Ba4Hf3O9F2 [P4/nmm, no. 129] | r²SCAN+rVV10 | volume per atom 15.1 Å^3/atom
HgSi2O4 [R-3m, no. 166] | HSE | volume per atom 22.8 Å^3/atom
Sr3SnNb8O24 [P-1] | r²SCAN | volume per atom 13.3 Å^3/atom
Ti2Sb3S4 [P-1, no. 2] | r²SCAN+D4 | volume per atom 24.1 Å^3/atom
Cs2La2Ta3NbO14 [Cm] | r²SCAN | volume per atom 15.7 Å^3/atom
Li20Al4H7F25 [Cm, no. 8] | r²SCAN | volume per atom 9.4 Å^3/atom
Ni2GaGe [P21, no. 4] | r²SCAN | volume per atom 12.4 Å^3/atom
MnFe2Hg [P4/nmm, no. 129] | r²SCAN | volume per atom 15.0 Å^3/atom
dialuminum tritelluride [Cmc21, no. 36] | r²SCAN | volume per atom 32.8 Å^3/atom
ErCoSi [P4/nmm, no. 129] | r²SCAN | volume per atom 17.0 Å^3/atom
BaAg2O4 [I41/a, no. 88] | r²SCAN | volume per atom 15.1 Å^3/atom
NaLiCuPO4 [C2221] | HSE | volume per atom 11.8 Å^3/atom
Ba3Y4O9 [R32, no. 155] | r²SCAN | volume per atom 17.1 Å^3/atom
PbTiGeO6 [P21/c] | r²SCAN+rVV10 | volume per atom 10.8 Å^3/atom
Sc4Ta2C5 [P1, no. 1] | r²SCAN | volume per atom 13.3 Å^3/atom
PtTa2O7 [C2/c, no. 15] | r²SCAN | volume per atom 11.6 Å^3/atom